DFT results

| Formula | Space group | Case | Functional | Result |
|---|---|---|---|---|
| Ni8GeSi7 | Cm | -1.5% biaxial strain in the (001) plane | DFT (PBEsol) | maximum first-shell Ni–neighbour separation r_max 2.752 angstrom; strain component in the direction normal to (001) 1.319 % |
| MgHgCu | Imma | - | r²SCAN+D3(BJ) | calculated band gap 0.00 eV |
| cubic ScPb2TaO6 | Fm-3m | - | PET-OMat-S (machine-learned potential) | average volume per atom 13.8 Å^3/atom |
| V3CrO8 | C2/m | (100)-plane biaxial strain: -1.5% | DFT (PBE) | lattice parameter a 9.295 angstrom; cell parameter along the b axis 5.627 angstrom; unit-cell edge length c 4.503 angstrom; density 4.693 g/cm3; average nearest-neighbor distance 1.899 angstrom; distance from oxygen to the closest atom in its first coordination shell 1.880 angstrom |
| B2NAs | P3m1 | - | PET-OMat-S (machine-learned potential) | arithmetic mean of the Voigt and Reuss shear moduli 76.45 GPa; modulus of elasticity (Hill average) 199.8 GPa; C11 229.5 GPa; C12 145.8 GPa; C13 89.66 GPa; C33 481.8 GPa |
| ZrRuC | P-62m | +2.4% biaxial strain in (11-20), no Poisson relaxation | PET-OMat-S (machine-learned potential) | strain-induced change in total energy 23.43 meV/atom; average in-plane normal stress (+ tensile, − compressive) 11.65 GPa |
| NiAl (nickel monoaluminide) | P4/nmm | - | r2SCAN meta-GGA | mean density of states in a window of roughly ±0.2 eV centred on EF 0.550 states/eV per atom; Fermi velocity averaged over the Fermi surface 5.189 10⁵ m/s |
| Pb2NbRuO6 | P4/mmm | - | SevenNet-l3i5 (machine-learned potential) | arithmetic mean of the Voigt and Reuss shear moduli 62.88 GPa; modulus of elasticity (Hill average) 167.1 GPa; C11 281.1 GPa; C12 96.83 GPa; C13 103.6 GPa; C33 292.1 GPa |